Simulation summary

## S-doped Cu Σ27(115) grain boundary (open substitutional site)
r²SCAN results
ΔE_seg per defect: -0.386 eV
interfacial energy of the grain boundary: 0.433 J m-2
GB excess volume: 1.26 Å
specific resistance γR: 0.6455 fΩ m²

## Σ5(210) CSL boundary in Rh decorated with P at interstice no. 1
r²SCAN results
ΔE_seg per defect: -2.35 eV
interfacial energy of the grain boundary: -0.855 J m-2
GB excess volume: 0.842 Å
specific resistance γR: 0.5058 fΩ m²

## (101̄3) GB in Ru with C inserted in interstice 1
PET-MAD (a learned potential) results
ΔE_seg per defect: -0.978 eV
interfacial energy of the grain boundary: -0.0806 J m-2
GB excess volume: 0.264 Å

## Σ5(210) CSL boundary in Ir decorated with O at interstice no. 1
r²SCAN results
ΔE_seg per defect: -1.54 eV
interfacial energy of the grain boundary: 0.133 J m-2
GB excess volume: 0.749 Å
specific resistance γR: 0.6723 fΩ m²

## Σ3(112) twin boundary in Mo with C occupying interstitial position 3
PET-MAD (a learned potential) results
ΔE_seg per defect: -0.739 eV
interfacial energy of the grain boundary: -0.383 J m-2
GB excess volume: 0.225 Å

## a (11-21) grain boundary in Ru with P in hole 1
PET-MAD (a learned potential) results
ΔE_seg per defect: -0.0309 eV
interfacial energy of the grain boundary: 0.657 J m-2
GB excess volume: 0.811 Å

## Σ11(113) grain boundary in Mo with its roomy atom taken out and S for its tight atom
PET-MAD (a learned potential) results
ΔE_seg per defect: -1.36 eV
GB excess volume: 0.982 Å

## a Σ7(123) grain boundary in Ir with Si in hole 1
r2SCAN (VASP, on a learned potential's structure, mesh ang: 32) results
ΔE_seg per defect: -1.41 eV

## a Σ3(112) grain boundary in Ir with P in hole 1
PET-MAD (a learned potential, grain ang: 16, relaxed ang: 12) results
ΔE_seg per defect: -0.876 eV
interfacial energy of the grain boundary: 0.0981 J m-2
GB excess volume: 0.768 Å

## (101̄5) grain boundary in Ru with O at interstitial site 1, C at interstitial site 3 and substitutional C at the compressed site
PET-MAD (a learned potential) results
ΔE_seg per defect: -1.25 eV
interfacial energy of the grain boundary: -0.119 J m-2
GB excess volume: 0.792 Å

## a Σ7(123) grain boundary in W with H in hole 1
r2SCAN (our DFT code, relaxing) results
ΔE_seg per defect: -0.919 eV
GB excess volume: 0.338 Å
specific resistance γR: 1.113 fΩ m²

## Σ17(334) grain boundary in Mo with a vacancy at the loose site
PET-MAD (a learned potential) results
ΔE_seg per defect: -2.60 eV
interfacial energy of the grain boundary: 1.82 J m-2
GB excess volume: 0.191 Å